Simulation summary

formula; symmetry; case; functional; remark; result
diamond cubic Si; -; Re_Si center, charge 0, spin 1/2, about D2d symmetry, nucleus: Si with 4 Si at 2.35 to 2.36 Å, 4.52 Å from the atom with the most spin, mean of 4 alike; hybrid DFT (HSE06); a mean over unlike nuclei or directions; spin density integrated over the atom's Voronoi cell 0.001 electrons
4H-SiC; -; Tiᵢ center, 4H polytype, charge +3, spin 1/2, about Cs symmetry, nucleus: C with 4 Si at 1.90 to 2.04 Å and 1 Ti at 2.06 Å, 2.06 Å from the atom with the most spin, mean of 2 alike; r2SCAN on HSE06 geometries; a mean over unlike nuclei or directions; spin density integrated over the atom's Voronoi cell 0.060 electrons
beta-Si₃N₄; -; Oᵢ–O_N complex, charge 0, spin 1/2, on the N site with 3 Si at a mean 1.73 Å, about Cs symmetry, nucleus: Si with 4 N at 1.73 to 1.77 Å, 2.49 Å from the atom with the most spin; PBEsol on HSE06 geometries; -; spin density integrated over the atom's Voronoi cell -0.002 electrons
monoclinic HfO₂; -; N_O center, charge +2, spin 1/2, on the O site with 3 Hf at a mean 2.08 Å, about C1 symmetry, nucleus: Hf with 7 O at 2.05 to 2.27 Å, 3.1 Å from the atom with the most spin; DD-PBE0 on HSE06 geometries; -; spin density integrated over the atom's Voronoi cell 0.005 electrons
alpha-quartz SiO₂; P3₂21; Nb_Si center, charge -1, spin 1, about C2 symmetry, nucleus: Si with 4 O at 1.58 to 1.63 Å, 3.2 Å from the atom with the most spin, mean of 2 alike; hybrid DFT (HSE06); -; "spin density integrated over the atom's Voronoi cell 0.007 electrons; integrated s spin density inside the atomic PAW sphere 0.002 electrons; local p-channel spin population (PAW-sphere projection) 0.003 electrons; integrated d spin density inside the atomic PAW sphere 0.002 electrons"
zinc blende SiGe; F4̄3m; Hᵢ–P_Si complex, an ordered alloy, charge +1, spin 1/2, about C3v symmetry, nucleus: H with 1 P at 1.50 Å and 1 Ge at 1.85 Å, part of the defect, 1.85 Å from the atom with the most spin; DD-PBE0 on HSE06 geometries; this charge is never the stable one; spin density integrated over the atom's Voronoi cell 0.130 electrons